Computed values

Calculations on a La–Ta defect pair (LaZr–TaHf) in ordered Hf$_{0.5}$Zr$_{0.5}$O$_2$ in Pc, no. 7 (polar orthorhombic phase, Hf and Zr in alternate (001) planes, charge 0, atom: O with 1 Ta at 1.93 Å, 1 Zr at 2.13 Å and 1 La at 2.25 Å, 1.9 Å from the defect) with r2SCAN ΔSCF (remark: such values missed their lab check) yield an O 1s core-level shift relative to the same site in the perfect crystal of 0.10 eV, a ΔE$_B$(O 1s) relative to the perfect-crystal O site average of -0.12 eV, an initial-state term of ΔE$_B$(O 1s) (defective minus perfect crystal, same site) of 0.10 eV and a core-hole screening component of the oxygen 1s XPS chemical shift vs. the same crystallographic site in the defect-free crystal of 0.00 eV.